Relaxed structures from a DFT study of interstitial H at the In core of the Lomer edge dislocation in InP (F-43m)

They can include metastable forms and reference structures, such as a clean host or a free molecule. Learned potentials proposed many of the starting structures, and made any amorphous part.

The defect in the dipole's cell (HIn280P280, net moment 0.4 μB), relaxed in r2SCAN:
561
Lattice="20.6708 -20.9767 -2.0937 20.6722 20.9767 2.0832 0 0 16.707" pbc="T T T"
In 20.652 -18.768 -0.006
P 18.698 -17.2 -0.005
P 22.782 -17.243 -0.006
In 21.251 -12.77 -0.006
In 25.378 -12.797 -0.007
In 17.199 -12.646 -0.005
In 13.126 -12.447 -0.003
P 23.335 -11.257 -0.007
P 27.534 -11.341 -0.008
P 19.273 -11.199 -0.006
P 11.02 -11.089 -0.002
P 15.225 -11.095 -0.004
In 8.949 -6.911 -0.002
In 13.093 -6.918 -0.004
In 17.196 -6.839 -0.007
In 21.22 -6.752 -0.008
In 25.372 -6.738 -0.008
In 29.594 -6.659 -0.008
In 33.799 -6.66 -0.008
P 11.024 -5.532 -0.005
P 6.934 -5.425 0
P 15.117 -5.44 -0.008
P 19.143 -5.246 -0.01
P 23.251 -5.232 -0.008
P 27.428 -5.181 -0.008
P 35.965 -5.181 -0.01
P 31.696 -5.072 -0.009
In 9.648 -1.203 0.013
In 12.396 -1.244 0.013
In 5.681 -0.859 -0.009
In 16.445 -0.942 -0.048
In 1.537 -0.774 -0.003
In 20.538 -0.789 -0.01
In 24.723 -0.744 -0.008
In 28.974 -0.651 -0.008
In 34.417 -0.652 -0.009
In 38.682 -0.739 -0.012
P 20.207 -20.211 2.086
In 23.093 -15.78 2.085
In 18.988 -15.74 2.084
P 25.241 -14.293 2.088
P 21.09 -14.239 2.085
P 17.104 -14.077 2.084
In 19.295 -9.755 2.084
In 23.366 -9.76 2.083
In 27.545 -9.794 2.083
In 11.02 -9.687 2.086
In 15.216 -9.693 2.085
P 8.922 -8.315 2.087
P 13.121 -8.32 2.085
P 17.271 -8.254 2.084
P 25.452 -8.256 2.082
P 21.316 -8.224 2.083
P 29.621 -8.216 2.081
In 11.024 -4.134 2.086
In 7.06 -4.007 2.087
In 15 -4.035 2.085
In 18.943 -3.796 2.083
In 23.048 -3.751 2.082
In 27.287 -3.667 2.082
In 36.115 -3.666 2.079
In 31.699 -3.517 2.081
P 9.08 -2.574 2.087
P 12.99 -2.595 2.084
P 5.24 -2.284 2.087
P 16.832 -2.32 2.084
P 20.913 -2.237 2.083
P 25.071 -2.213 2.083
P 38.33 -2.21 2.078
P 29.377 -2.113 2.081
P 34.021 -2.117 2.08
In 14.409 1.641 2.084
In 8.203 2.019 2.086
In 4.096 2.178 2.088
In 18.033 2.158 2.083
In 22.09 2.203 2.083
In 37.268 2.247 2.079
In 26.127 2.256 2.082
H 11.468 2.495 2.085
In 29.919 2.761 2.082
In 33.463 2.754 2.08
P 10.453 3.493 2.085
P 6.275 3.667 2.087
P 15.818 3.684 2.084
P 19.967 3.748 2.084
P 24.025 3.787 2.083
P 27.821 4.085 2.083
P 35.565 4.072 2.079
P 31.693 4.476 2.081
In 8.922 8.034 2.086
In 13.09 8.009 2.085
In 17.319 8.179 2.085
In 21.456 8.213 2.083
In 25.511 8.339 2.083
In 29.583 8.535 2.081
P 11.015 9.601 2.086
P 15.156 9.616 2.085
P 19.367 9.716 2.084
P 23.435 9.783 2.083
P 27.485 9.889 2.082
In 17.35 14.238 2.084
In 21.508 14.236 2.083
In 25.527 14.153 2.082
P 19.47 15.747 2.083
P 23.583 15.748 2.082
In 20.687 -18.764 4.171
P 22.842 -17.257 4.171
P 18.72 -17.204 4.172
In 21.252 -12.768 4.174
In 25.379 -12.794 4.179
In 17.2 -12.646 4.173
In 13.126 -12.446 4.174
P 23.335 -11.255 4.175
P 27.532 -11.335 4.179
P 19.274 -11.198 4.173
P 11.02 -11.089 4.175
P 15.226 -11.095 4.174
In 8.949 -6.911 4.175
In 13.093 -6.918 4.174
In 17.196 -6.838 4.175
In 21.22 -6.752 4.173
In 25.373 -6.738 4.172
In 29.595 -6.66 4.17
In 33.8 -6.66 4.169
P 11.024 -5.532 4.177
P 6.934 -5.424 4.174
P 15.117 -5.44 4.177
P 19.143 -5.245 4.177
P 23.252 -5.232 4.173
P 27.429 -5.18 4.171
P 35.966 -5.181 4.168
P 31.697 -5.072 4.169
In 9.647 -1.202 4.16
In 12.395 -1.244 4.156
In 5.681 -0.859 4.183
In 16.445 -0.942 4.216
In 1.537 -0.774 4.179
In 20.537 -0.788 4.176
In 24.723 -0.743 4.173
In 28.974 -0.651 4.17
In 34.417 -0.652 4.169
In 38.682 -0.739 4.167
P 7.885 0.601 4.186
P 3.717 0.73 4.182
P 18.353 0.713 4.184
P 22.525 0.763 4.177
P 26.716 0.838 4.172
P 36.678 0.831 4.169
P 30.574 1.38 4.171
P 32.805 1.375 4.169
In 6.598 5.121 4.192
In 15.403 5.116 4.212
In 19.608 5.201 4.182
In 23.72 5.244 4.173
In 27.699 5.515 4.172
In 35.681 5.505 4.168
In 31.689 5.827 4.17
P 13.112 6.424 4.168
P 8.854 6.491 4.197
P 17.444 6.67 4.176
P 21.612 6.741 4.174
P 25.602 6.908 4.172
P 29.589 7.145 4.17
P 33.793 7.139 4.169
In 11.021 11.167 4.177
In 15.163 11.173 4.174
In 19.349 11.22 4.173
In 23.421 11.23 4.172
In 27.498 11.291 4.171
P 17.258 12.715 4.172
P 25.445 12.732 4.171
P 13.094 12.759 4.174
P 21.399 12.758 4.172
In 19.686 17.233 4.172
In 23.803 17.209 4.171
P 21.82 18.751 4.172
P 14.227 0.504 4.281
In 10.937 4.89 4.272
P 20.222 -20.208 6.26
In 23.114 -15.783 6.26
In 18.997 -15.741 6.26
P 25.272 -14.312 6.259
P 21.105 -14.246 6.26
P 17.111 -14.08 6.26
In 19.296 -9.755 6.263
In 23.366 -9.758 6.264
In 27.546 -9.792 6.267
In 11.019 -9.687 6.263
In 15.214 -9.694 6.263
P 8.922 -8.314 6.264
P 13.12 -8.32 6.264
P 17.27 -8.256 6.264
P 25.452 -8.254 6.263
P 21.316 -8.223 6.264
P 29.623 -8.215 6.259
In 11.022 -4.119 6.261
In 7.066 -4.003 6.259
In 14.978 -4.025 6.264
In 18.94 -3.798 6.274
In 23.042 -3.747 6.261
In 27.285 -3.665 6.26
In 36.116 -3.665 6.257
In 31.699 -3.516 6.258
P 9.077 -2.559 6.251
P 12.977 -2.571 6.26
P 5.241 -2.286 6.271
P 16.828 -2.329 6.309
P 20.906 -2.234 6.267
P 25.066 -2.211 6.262
P 38.332 -2.21 6.257
P 29.375 -2.112 6.259
P 34.022 -2.117 6.258
In 8.465 2.005 6.264
In 13.564 2.041 6.284
In 4.184 2.178 6.265
In 17.867 2.17 6.264
In 22.033 2.212 6.261
In 37.281 2.249 6.256
In 26.106 2.258 6.259
In 29.913 2.761 6.259
In 33.464 2.756 6.257
P 11.016 3.199 6.262
P 6.434 3.614 6.266
P 15.614 3.609 6.271
P 19.872 3.718 6.262
P 23.991 3.779 6.26
P 27.809 4.081 6.259
P 35.571 4.07 6.256
P 31.69 4.474 6.257
In 8.916 8.041 6.286
In 13.097 8.007 6.264
In 17.325 8.18 6.266
In 21.458 8.215 6.263
In 25.512 8.34 6.261
In 29.584 8.535 6.259
P 11.018 9.599 6.264
P 15.159 9.618 6.261
P 19.37 9.719 6.262
P 23.437 9.785 6.261
P 27.486 9.889 6.26
In 17.35 14.238 6.261
In 21.508 14.236 6.26
In 25.527 14.153 6.259
P 19.471 15.747 6.261
P 23.583 15.748 6.26
In 20.694 -18.763 8.348
P 22.851 -17.258 8.347
P 18.725 -17.204 8.348
In 21.259 -12.772 8.348
In 25.393 -12.804 8.346
In 17.203 -12.648 8.349
P 27.552 -11.354 8.346
P 23.346 -11.265 8.347
P 19.278 -11.203 8.348
P 15.227 -11.098 8.35
In 25.368 -6.732 8.348
In 29.595 -6.657 8.346
In 33.8 -6.659 8.346
P 6.935 -5.421 8.348
P 27.427 -5.179 8.348
P 35.966 -5.18 8.345
P 31.697 -5.071 8.346
In 12.385 -1.222 8.349
In 20.493 -0.772 8.349
In 24.702 -0.737 8.348
In 38.691 -0.736 8.343
In 28.966 -0.648 8.347
In 34.42 -0.65 8.345
P 22.495 0.767 8.349
P 26.701 0.839 8.348
P 36.685 0.833 8.345
P 30.571 1.381 8.347
P 32.804 1.375 8.345
In 23.715 5.243 8.349
In 27.697 5.514 8.348
In 35.685 5.504 8.344
In 31.69 5.826 8.346
P 21.606 6.735 8.349
P 25.599 6.905 8.348
P 29.588 7.143 8.346
P 33.795 7.137 8.345
In 23.422 11.231 8.35
In 27.499 11.292 8.348
P 17.259 12.716 8.35
P 25.446 12.733 8.347
P 21.4 12.759 8.35
In 13.126 -12.448 8.35
P 11.02 -11.091 8.351
In 8.95 -6.908 8.352
In 13.088 -6.915 8.351
In 17.188 -6.835 8.351
In 21.215 -6.75 8.353
P 11.021 -5.525 8.35
P 15.109 -5.436 8.353
P 19.138 -5.246 8.363
P 23.246 -5.228 8.35
In 9.647 -1.22 8.35
In 1.554 -0.768 8.354
In 5.709 -0.847 8.354
In 16.328 -0.846 8.358
P 7.925 0.616 8.354
P 14.109 0.615 8.351
P 3.742 0.736 8.355
P 18.301 0.731 8.352
In 11.019 4.804 8.359
In 6.644 5.108 8.355
In 15.396 5.112 8.361
In 19.6 5.195 8.351
P 8.915 6.44 8.35
P 13.124 6.435 8.35
P 17.442 6.664 8.35
In 11.024 11.166 8.353
In 15.164 11.173 8.351
In 19.35 11.222 8.351
P 13.096 12.759 8.351
In 19.687 17.233 8.35
In 23.804 17.208 8.35
P 21.821 18.751 8.352
P 20.222 -20.208 10.436
In 23.114 -15.783 10.434
In 18.997 -15.741 10.437
P 25.272 -14.312 10.434
P 21.105 -14.246 10.436
P 17.11 -14.081 10.437
In 19.293 -9.756 10.435
In 23.368 -9.762 10.432
In 27.546 -9.792 10.425
In 11.017 -9.688 10.439
In 15.212 -9.694 10.437
P 8.922 -8.313 10.44
P 13.117 -8.321 10.438
P 17.267 -8.257 10.437
P 25.452 -8.255 10.431
P 21.317 -8.23 10.434
P 29.623 -8.216 10.432
In 11.021 -4.119 10.439
In 7.061 -4.01 10.441
In 14.978 -4.017 10.438
In 18.907 -3.767 10.437
In 23.029 -3.741 10.436
In 27.278 -3.662 10.435
In 36.118 -3.664 10.433
In 31.697 -3.515 10.434
P 9.07 -2.569 10.441
P 12.975 -2.569 10.438
P 5.248 -2.28 10.441
P 16.792 -2.285 10.438
P 20.889 -2.225 10.437
P 25.056 -2.208 10.436
P 38.335 -2.208 10.432
P 29.37 -2.111 10.435
P 34.022 -2.116 10.434
In 8.491 2.01 10.44
In 13.536 2.011 10.438
In 4.2 2.183 10.441
In 17.842 2.184 10.437
In 22.022 2.213 10.437
In 26.101 2.259 10.436
In 37.284 2.25 10.432
In 29.912 2.762 10.436
In 33.464 2.755 10.433
P 11.018 3.202 10.439
P 6.45 3.612 10.44
P 15.588 3.605 10.438
P 19.862 3.717 10.438
P 23.985 3.778 10.436
P 27.807 4.08 10.436
P 35.572 4.069 10.432
P 31.69 4.474 10.434
In 8.942 8.007 10.44
In 13.1 8.009 10.439
In 17.324 8.175 10.438
In 21.456 8.211 10.437
In 25.511 8.339 10.436
In 29.583 8.534 10.434
P 11.021 9.597 10.439
P 15.163 9.619 10.439
P 19.369 9.716 10.437
P 23.436 9.782 10.437
P 27.486 9.888 10.436
In 17.35 14.238 10.439
In 21.509 14.237 10.438
In 25.529 14.155 10.434
P 19.471 15.748 10.438
P 23.584 15.748 10.439
In 20.687 -18.764 12.525
P 22.843 -17.257 12.523
P 18.72 -17.204 12.525
In 21.252 -12.77 12.522
In 25.379 -12.795 12.515
In 17.199 -12.647 12.524
In 13.125 -12.447 12.526
P 23.336 -11.258 12.521
P 27.532 -11.335 12.513
P 19.273 -11.2 12.523
P 11.019 -11.089 12.527
P 15.225 -11.096 12.525
In 8.95 -6.908 12.529
In 13.088 -6.916 12.525
In 17.188 -6.836 12.524
In 21.217 -6.752 12.518
In 25.37 -6.737 12.52
In 29.593 -6.659 12.52
In 33.799 -6.66 12.521
P 11.021 -5.526 12.528
P 6.934 -5.422 12.533
P 15.11 -5.437 12.523
P 19.139 -5.247 12.511
P 23.248 -5.231 12.52
P 27.426 -5.18 12.522
P 35.966 -5.181 12.52
P 31.696 -5.072 12.521
In 9.647 -1.22 12.531
In 12.386 -1.222 12.527
In 1.554 -0.768 12.53
In 5.709 -0.847 12.528
In 16.328 -0.846 12.518
In 20.493 -0.772 12.524
In 24.702 -0.737 12.524
In 38.691 -0.735 12.52
In 28.966 -0.648 12.523
In 34.42 -0.65 12.521
P 7.925 0.616 12.526
P 14.109 0.615 12.525
P 3.742 0.737 12.528
P 18.301 0.731 12.521
P 22.495 0.767 12.524
P 26.701 0.839 12.523
P 36.685 0.833 12.52
P 30.571 1.381 12.524
P 32.804 1.375 12.521
In 11.019 4.804 12.52
In 6.644 5.108 12.525
In 15.396 5.112 12.515
In 19.6 5.195 12.524
In 23.715 5.243 12.524
In 27.697 5.514 12.524
In 35.684 5.504 12.52
In 31.69 5.826 12.523
P 8.915 6.44 12.529
P 13.124 6.435 12.527
P 17.442 6.663 12.526
P 21.606 6.735 12.525
P 25.599 6.905 12.524
P 29.588 7.143 12.523
P 33.794 7.137 12.522
In 11.024 11.166 12.526
In 15.164 11.172 12.527
In 19.35 11.221 12.524
In 23.424 11.232 12.523
In 27.499 11.292 12.523
P 17.259 12.715 12.527
P 25.447 12.735 12.523
P 13.096 12.759 12.527
P 21.4 12.758 12.525
In 19.691 17.236 12.526
In 23.809 17.213 12.525
P 21.827 18.755 12.525
P 20.208 -20.211 14.61
In 23.093 -15.781 14.609
In 18.988 -15.741 14.613
P 25.241 -14.294 14.605
P 21.09 -14.239 14.611
P 17.104 -14.078 14.613
In 19.295 -9.756 14.611
In 23.365 -9.76 14.61
In 27.545 -9.794 14.608
In 11.019 -9.687 14.616
In 15.214 -9.694 14.613
P 8.922 -8.315 14.616
P 13.12 -8.32 14.614
P 17.27 -8.256 14.611
P 25.451 -8.256 14.61
P 21.315 -8.224 14.609
P 29.62 -8.216 14.61
In 11.021 -4.12 14.617
In 7.066 -4.004 14.622
In 14.978 -4.026 14.612
In 18.941 -3.799 14.599
In 23.043 -3.749 14.609
In 27.284 -3.666 14.61
In 36.116 -3.665 14.609
In 31.698 -3.517 14.61
P 9.077 -2.559 14.629
P 12.977 -2.572 14.616
P 5.241 -2.286 14.61
P 16.828 -2.33 14.566
P 20.906 -2.235 14.605
P 25.066 -2.212 14.609
P 38.332 -2.21 14.607
P 29.374 -2.113 14.61
P 34.021 -2.117 14.609
In 8.465 2.005 14.616
In 13.563 2.041 14.592
In 4.185 2.179 14.618
In 17.867 2.17 14.61
In 22.033 2.212 14.613
In 37.28 2.249 14.609
In 26.106 2.258 14.612
In 29.913 2.761 14.613
In 33.464 2.756 14.609
P 11.016 3.198 14.617
P 6.434 3.614 14.614
P 15.614 3.609 14.605
P 19.872 3.718 14.613
P 23.991 3.779 14.612
P 27.809 4.082 14.613
P 35.571 4.07 14.609
P 31.69 4.474 14.611
In 8.916 8.041 14.593
In 13.097 8.007 14.613
In 17.325 8.179 14.61
In 21.459 8.215 14.61
In 25.512 8.34 14.611
In 29.583 8.535 14.611
P 11.018 9.599 14.615
P 15.16 9.618 14.617
P 19.37 9.718 14.613
P 23.438 9.785 14.611
P 27.486 9.889 14.611
In 17.351 14.238 14.614
In 21.508 14.236 14.613
In 25.529 14.154 14.614
P 19.471 15.747 14.613
P 23.584 15.747 14.611
P 14.227 0.504 16.595
In 10.936 4.89 16.606
P 7.885 0.6 16.695
P 3.717 0.73 16.702
P 18.353 0.712 16.689
P 22.525 0.763 16.696
P 26.715 0.838 16.698
P 36.678 0.831 16.696
P 30.574 1.38 16.7
P 32.805 1.375 16.698
In 6.598 5.121 16.689
In 15.402 5.116 16.664
In 19.609 5.201 16.693
In 23.72 5.244 16.7
In 27.699 5.515 16.7
In 35.68 5.505 16.697
In 31.689 5.827 16.699
P 13.111 6.424 16.709
P 8.854 6.491 16.682
P 17.444 6.67 16.701
P 21.612 6.741 16.699
P 25.602 6.908 16.7
P 29.588 7.145 16.699
P 33.792 7.139 16.698
In 11.021 11.167 16.701
In 15.163 11.173 16.704
In 19.349 11.22 16.702
In 23.421 11.23 16.701
In 27.498 11.291 16.7
P 17.258 12.715 16.703
P 25.445 12.732 16.701
P 13.094 12.759 16.704
P 21.399 12.758 16.702
In 19.687 17.234 16.701
In 23.804 17.208 16.699
P 21.822 18.751 16.699
